Calculated properties

Calculations on a top Fe atom (originally bonded to 5 Cl) carrying 2 acac (the surface has 2 Cl fewer) on FeCl2(10-14) (1.50 nm² cell) with r²SCAN+rVV10 yield a Bader charge of the Fe atom of 1.45 e, a total Bader charge of the ligands of -1.36 e, an outward displacement of the Fe atom of 0.43 Å, a length of the Fe atom's shortest bond to the surface of 2.46 Å and a number of the Fe atom's remaining bonds to the surface of 3.

Calculations on an interstitial Fe atom in tetragonal hafnium oxide (HfO2) (#137) with r2SCAN yield a Bader charge of the Fe atom (defect charge +6) of 1.72 e, a Bader charge of the Fe atom (defect charge +4) of 1.71 e, a Bader charge of the Fe atom (defect charge +3) of 1.47 e, a Bader charge of the Fe atom (defect charge +2) of 1.17 e, a Bader charge of the Fe atom (defect charge +1) of 0.92 e and a Bader charge of the Fe atom (defect charge 0) of 0.61 e.

Calculations on an interstitial Fe atom in 2H-WSe2 with r²SCAN+rVV10 yield a Bader charge of the Fe atom (defect charge +1) of 0.66 e, a Bader charge of the Fe atom (defect charge 0) of 0.50 e and a Bader charge of the Fe atom (defect charge -1) of 0.43 e.

With r2SCAN, we obtain for an interstitial Fe atom in monoclinic scandium aluminum nitride (ScAl7N8) (#8) (alloy with an ordered atomic arrangement) a Bader charge of the Fe atom (defect charge +3) of 1.02 e, a Bader charge of the Fe atom (defect charge +2) of 0.71 e, a Bader charge of the Fe atom (defect charge +1) of 0.47 e, a Bader charge of the Fe atom (defect charge 0) of -0.19 e and a Bader charge of the Fe atom (defect charge -1) of -0.65 e.

With r²SCAN+rVV10, we obtain for Fe incorporated on the In sublattice in indium phosphide (InP) a Bader charge of the Fe atom (defect charge 0) of 0.96 e and a Bader charge of the Fe atom (defect charge -1) of 0.84 e.

With r2SCAN, we obtain for Fe on Cd's site in zinc-blende CdS (F-43m) a Bader charge of the Fe atom (defect charge +1) of 1.30 e and a Bader charge of the Fe atom (defect charge 0) of 1.11 e.

With r²SCAN+rVV10, we obtain for an interstitial Fe atom in 3R-MoS2 (#160) a Bader charge of the Fe atom (defect charge +2) of 1.14 e, a Bader charge of the Fe atom (defect charge +1) of 0.92 e, a Bader charge of the Fe atom (defect charge 0) of 0.72 e, a Bader charge of the Fe atom (defect charge -1) of 0.62 e and a Bader charge of the Fe atom (defect charge -2) of 0.53 e.

Calculations on Fe incorporated on the Mg sublattice in rutile MgF2 with r2SCAN yield a Bader charge of the Fe atom (defect charge +1) of 2.12 e, a Bader charge of the Fe atom (defect charge 0) of 1.58 e and a Bader charge of the Fe atom (defect charge -1) of 0.93 e.

Calculations on Fe incorporated on the Zn sublattice in zinc telluride (ZnTe) with r²SCAN+rVV10 yield a Bader charge of the Fe atom (defect charge +1) of 0.85 e, a Bader charge of the Fe atom (defect charge 0) of 0.76 e and a Bader charge of the Fe atom (defect charge -1) of 0.47 e.

With HSE06, we obtain for Fe_W with an adjacent S vacancy in freestanding single-layer 2H-WS2 (remark: such sites, shapes and spins missed their lab check) a Bader charge of the Fe atom (charge -1) of 1.02 e, a net spin moment (charge -2) of 4 μB, a distance from the Fe atom to its nearest neighbour, S (charge -2) of 2.31 Å and a Bader charge of the Fe atom (charge -2) of 1.06 e.

With r2SCAN, we obtain for interstitial Fe in ZrO2 (P42/nmc) a Bader charge of the Fe atom (defect charge +6) of 1.72 e, a Bader charge of the Fe atom (defect charge +4) of 1.70 e, a Bader charge of the Fe atom (defect charge +3) of 1.46 e, a Bader charge of the Fe atom (defect charge +1) of 0.97 e and a Bader charge of the Fe atom (defect charge 0) of 0.71 e.

Calculations on Fe on Al's site in MgAl2O4 spinel (Fd-3m) with r2SCAN yield a Bader charge of the Fe atom (defect charge +2) of 2.00 e, a Bader charge of the Fe atom (defect charge +1) of 1.83 e, a Bader charge of the Fe atom (defect charge 0) of 1.87 e and a Bader charge of the Fe atom (defect charge -1) of 1.39 e.

Calculations on interstitial Fe in diamond cubic Si (Fd-3m) with r2SCAN (remark: may be far off, from a poor partition) yield a Bader charge of the Fe atom (defect charge +1) of 0.39 e and a Bader charge of the Fe atom (defect charge 0) of 0.22 e.

Calculations on iron interstitial embedded in the layer of an unsupported 2H-MoSe2 monolayer with HSE06 (remark: the same atoms are lower as another defect; such sites, shapes and spins missed their lab check) yield a Bader charge of the Fe atom (charge 0) of 0.41 e, a distance from the Fe atom to its nearest neighbour, Mo (charge -1) of 2.20 Å and a Bader charge of the Fe atom (charge -1) of 0.41 e.

With r2SCAN, we obtain for an interstitial Fe atom in tetragonal rutile SnO2 a Bader charge of the Fe atom (defect charge +4) of 1.75 e, a Bader charge of the Fe atom (defect charge +3) of 1.79 e and a Bader charge of the Fe atom (defect charge +2) of 1.36 e.

Calculations on Fe incorporated on the Ga sublattice in CuAu-ordered GaAlAs2 (alloy with an ordered atomic arrangement) with r2SCAN yield a Bader charge of the Fe atom (defect charge 0) of 0.86 e and a Bader charge of the Fe atom (defect charge -1) of 0.75 e.